Calculated properties

* SnGeTe2 [Pm], holes: r²SCAN + spin-orbit coupling (remark: The undoped crystal's own electrons and holes change the coefficient by 10 μV/K or more up to 10¹⁸ per cm³ at 300 K, up to 10¹⁹ at 600 K and up to 10¹⁹ at 900 K, and the second set's often at heavier doping and lower temperature too. Those values hang on the gap, and on giving electrons and holes the same relaxation time. r2SCAN usually makes a gap too narrow. HSE06 gives these bands a gap of 0.16 eV) (PF/τ)_max (300 K) 18 ×10¹⁰ W/(m K² s), (PF/τ)_max (600 K) 53 ×10¹⁰ W/(m K² s), (PF/τ)_max (900 K) 86 ×10¹⁰ W/(m K² s)
* Mo2ScTlO8 [#164], hole carriers: r²SCAN + spin-orbit coupling (PF/τ)_max (300 K) 15 ×10¹⁰ W/(m K² s), (PF/τ)_max (600 K) 24 ×10¹⁰ W/(m K² s), (PF/τ)_max (900 K) 30 ×10¹⁰ W/(m K² s)
* Pd3Ca2O8 [#166], mobile electrons: HSE06 + spin-orbit coupling (PF/τ)_max (300 K) 24 ×10¹⁰ W/(m K² s), (PF/τ)_max (600 K) 36 ×10¹⁰ W/(m K² s), (PF/τ)_max (900 K) 39 ×10¹⁰ W/(m K² s)
* cubic Laves phase Pt2Pr, hole carriers: r²SCAN + spin-orbit coupling (remark: The undoped crystal's own electrons and holes change the coefficient by 10 μV/K or more up to 10²¹ per cm³ at 300 K, up to 10²¹ at 600 K and up to 10²¹ at 900 K, and the second set's often at heavier doping and lower temperature too. Those values hang on the overlap, and on giving electrons and holes the same relaxation time) (PF/τ)_max (300 K) 8.1 ×10¹⁰ W/(m K² s), (PF/τ)_max (600 K) 23 ×10¹⁰ W/(m K² s), (PF/τ)_max (900 K) 31 ×10¹⁰ W/(m K² s)